Calculated properties

Within DFT (PBEsol), Ni9CoIn2 (space group P4/mmm) is found to have a theoretical bandgap of 0.00 eV.

CdPt3Sr2Sb4 (space group P-4m2) was studied in HISS+SOC, where its theoretical bandgap equals 0.00 eV.